Computed values

| Formula | Symmetry | Case | Method | Remark | Result |
|---|---|---|---|---|---|
| diamond cubic Si | Fd-3m | carbon on a lattice site next to tellurium on a lattice site, in its lowest form at each charge | DD-r²SCAN | - | relaxation volume in charge state 0 -7.1 Å³; dE_f/dε for biaxial strain in the (001) plane, tension positive, q = 0 55 meV/%; minimum ∂E_form/∂ε over orientations, uniaxial tension along [110] with lateral relaxation, charge state 0 -44 meV/%; highest slope of formation energy vs. tensile strain among defect orientations, uniaxial stress along [110], charge 0 96 meV/% |
| amorphous gallium zinc oxide with an atomic Ga:Zn ratio of 2:1 | - | Ga atom (bonded to 4 O; 3.79 Å from the defect) at an O vacancy (charge 0; the missing O was bonded to 2 Ga and 1 Zn; nearest metals Ga at 1.7 Å, Zn at 1.7 Å, Ga at 2.4 Å, Ga at 3.2 Å and Ga at 3.5 Å) | r²SCAN | not checked against measurements; a learned potential made the glass; with the core hole its sign may differ | initial-state Ga 1s core-level binding energy shift relative to the Ga average in the defect-free film 0.20 eV; initial-state contribution to the Ga 1s binding energy shift, referenced to the same atom with no defect present -0.13 eV |